First-principles data

formula; symmetry; method; remark; highest zone-center phonon [cm-1]
Co4RuNi; P-6m2; MACE-MPA-0 (machine-learned potential); without LO-TO splitting; 261
Ta6C; P-31m; r²SCAN; without LO-TO splitting; 703